gallium zinc oxide (amorphous, 5 Ga per 1 Zn), O atom (bonded to 2 Ga and 1 Zn at 1.81 to 2.07 Å), no defects, quench #7 by HSE06 on r2SCAN geometries (remark: such values missed their lab check; a learned potential made the glass; the sign means little, as η is near 1) → ¹⁷O C_Q -5.45 MHz
Ga$_{2}$O$_{3}$ with an amorphous structure, O atom (bonded to 3 Ga; to 2 Ga without the defect; 3.09 Å from the defect) at interstitial H (charge -1; as a hydroxyl; nearest metals Ga at 2.4 Å, Ga at 2.5 Å, Ga at 2.8 Å, Ga at 3.0 Å and Ga at 3.0 Å) by LAK on r2SCAN geometries (remark: such values missed their lab check; a learned potential made the glass; metals trap two of the electrons; includes a lasting rearrangement of the glass) → ¹⁷O C_Q 6.03 MHz
indium gallium oxide (amorphous, 3 In per 1 Ga), O atom (bonded to 2 In and 1 Ga; 3.19 Å from the defect) at an O vacancy holding two H (charge 0; as two H on metals; the missing O was bonded to 2 In and 2 Ga; nearest metals Ga at 1.8 Å, In at 2.3 Å, Ga at 2.5 Å, In at 2.6 Å and Ga at 3.5 Å) by HSE06 on r2SCAN geometries (remark: such values missed their lab check; a learned potential made the glass) → ¹⁷O C_Q 6.75 MHz
amorphous InGaZnO$_{4}$ cooled from the melt at 3 K/ps, O atom (bonded to 1 In, 1 Ga and 2 Zn at 1.92 to 2.23 Å), no defects, quench #6 by r2SCAN (remark: such values missed their lab check; a learned potential made the glass) → ¹⁷O C_Q 3.01 MHz, EFG asymmetry parameter η 0.40
indium gallium oxide (amorphous, 1 In per 5 Ga), O atom (bonded to 1 In and 3 Ga at 1.85 to 2.29 Å), no defects, quench #8 by HSE06 on r2SCAN geometries (remark: such values missed their lab check; a learned potential made the glass; the sign means little, as η is near 1) → ¹⁷O C_Q 3.25 MHz
amorphous multicomponent oxide with In, Ga and Zn cations in a mole ratio of 3:2:1, O atom (bonded to 4 In; 3.89 Å from the defect) at interstitial H (charge -1; as H on metal; nearest metals In at 1.8 Å, In at 1.9 Å, In at 2.7 Å, In at 3.0 Å and Zn at 3.2 Å) by HSE06 on r2SCAN geometries (remark: such values missed their lab check; a learned potential made the glass; usually not the lowest form at this charge) → ¹⁷O C_Q 2.30 MHz
indium zinc oxide (amorphous, 1 In per 2 Zn), O atom (bonded to 2 In and 2 Zn; 3.35 Å from the defect) at an O vacancy holding one H (charge -1; as H on metal; the missing O was bonded to 3 In and 2 Zn; nearest metals In at 1.8 Å, Zn at 2.1 Å, In at 2.3 Å, In at 2.8 Å and Zn at 2.9 Å) by r2SCAN (remark: such values missed their lab check; a learned potential made the glass; it may ionize in a larger cell; metals trap two of the electrons, and in HSE06 such forms are almost never as stable as charge +1; the sign means little, as η is near 1) → ¹⁷O C_Q -1.37 MHz, EFG asymmetry parameter η 0.92
amorphous multicomponent oxide with In, Ga and Zn cations in a mole ratio of 4:1:1, O atom (bonded to 2 In and 1 Zn; to 3 In and 1 Zn without the defect; 2.99 Å from the defect) at an O vacancy (charge +2; the missing O was bonded to 2 In and 1 Zn; nearest metals Zn at 1.9 Å, In at 1.9 Å, In at 2.3 Å, In at 3.1 Å and In at 3.2 Å) by r2SCAN (remark: such values missed their lab check; a learned potential made the glass) → ¹⁷O C_Q -4.43 MHz, EFG asymmetry parameter η 0.66